Simulation summary

With PET-MAD-S 1.6 (machine-learned potential), we obtain for Bi6Sb3AsSe4 in P1 a shear modulus (Hill average) of 15.77 GPa, a Young's modulus (Hill average) of 40.69 GPa, a highest zone-centre vibration of the computed cell of 171.3 cm⁻¹, an energy of mixing from Bi3Sb2Se2 and Bi3As2Se2 in the C2/m structure of 4.833 meV/atom, a Poisson's ratio (Hill average) of 0.290 and a longitudinal speed of sound in a polycrystal of 2.668 km/s.

With MACE-MPA-0 (machine-learned potential), we obtain for MnRuNiGa in #216 a shear modulus (Hill average) of 65.13 GPa, a Young's modulus (Hill average) of 174.2 GPa, an elastic constant C11 of 219.6 GPa, an elastic constant C12 of 158.3 GPa, an elastic constant C44 of 107.3 GPa and a Poisson's ratio (Hill average) of 0.338.